Simulation summary

1. rhombohedral SrNiF6 (11-20)/cubic Na2S (111) interface: r2SCAN+rVV10 with HSE06 band edges valence band offset E_v(SrNiF6) − E_v(Na2S) -2.87 eV, conduction band offset E_c(SrNiF6) − E_c(Na2S) -2.62 eV
2. fcc Pd (100)/β-Ta2N (0001), lattice match 4: r2SCAN+rVV10 work of interfacial separation 6.04 J/m^2, smallest cross-interface atomic separation 2.55 angstrom, contact potential 0.289 eV
3. orthorhombic SiS2 (010)/tetragonal Cs2HgO2 (001) interface: r2SCAN+rVV10 with HSE06 band edges valence band offset E_v(SiS2) − E_v(Cs2HgO2) -2.87 eV, conduction band offset E_c(SiS2) − E_c(Cs2HgO2) -2.41 eV
4. P63mc CdS(10-10) on I4/mmm Ba2ZnN2(110), fit 3: r2SCAN+rVV10 work of interfacial separation 0.814 J/m^2, smallest cross-interface atomic separation 2.24 angstrom, interface dipole barrier 2.05 eV
5. KTaO3–AgNbO3 heterointerface on SrTiO3(001): a dielectric-dependent hybrid + SOC valence band offset E_v(KTaO3) − E_v(AgNbO3) -1.10 eV, theoretical band gap E_g of KTaO3 3.85 eV, theoretical band gap E_g of AgNbO3 2.18 eV
6. Pm-3m RuAl(110) on P3121 AlAsO4(01-12): r2SCAN+rVV10 smallest cross-interface atomic separation 1.92 angstrom, interface dipole barrier -1.22 eV
7. cubic TaC (100)/bcc Nb (110): r2SCAN+rVV10 work of interfacial separation 4.04 J/m^2, smallest cross-interface atomic separation 2.16 angstrom, contact potential -0.933 eV
8. fcc Pt (110)/tetragonal La2O2Te (103): r2SCAN+rVV10 (remark: this method failed a lab check: work of separation) work of interfacial separation 2.01 J/m^2
9. tetragonal WSi2 (101)/rhombohedral MoS2 (0001) contact: r2SCAN+rVV10 with HSE06 band edges (remark: this method failed a lab check: a barrier's change between two metals on one substrate) Schottky barrier to the conduction band 0.866 eV, Schottky barrier to the valence band 0.545 eV
10. orthorhombic Pd2B (101)/fcc Cu (111), lattice match 4: r2SCAN+rVV10 work of interfacial separation 3.01 J/m^2, smallest cross-interface atomic separation 2.09 angstrom, contact potential 0.262 eV
11. Fdd2 Sr3P4(100) on Fd-3m Ge(100), fit 2: r2SCAN+rVV10 smallest cross-interface atomic separation 2.38 angstrom, interface dipole barrier -0.186 eV
12. fcc Ag (100)/cubic Ge (100): r2SCAN+rVV10 smallest cross-interface atomic separation 2.66 angstrom, interface dipole barrier -0.271 eV
13. Pnma PtSi(101) on F-43m YNiBi(110): r2SCAN+rVV10 (remark: this method failed a lab check: work of separation) work of interfacial separation 2.41 J/m^2
14. cubic Li2S (111)/orthorhombic Ta3N5 (001): r2SCAN+rVV10 work of interfacial separation 1.29 J/m^2, smallest cross-interface atomic separation 1.97 angstrom, interface dipole barrier -1.24 eV
15. orthorhombic Y3GaO6 (110)/trigonal SiO2 (10-10) interface: r2SCAN+rVV10 with HSE06 band edges valence band offset E_v(Y3GaO6) − E_v(SiO2) 1.56 eV, conduction band offset E_c(Y3GaO6) − E_c(SiO2) -0.872 eV
16. tetragonal ThOSe (001)/hexagonal MoSe2 (0001): r2SCAN+rVV10 work of interfacial separation 0.302 J/m^2, smallest cross-interface atomic separation 3.65 angstrom, interface dipole barrier 0.0151 eV